{"compound": "AuBaFSe", "space_group": "P4/nmm", "method": "DFT-r2SCAN", "m_e* [m_e]": 0.31}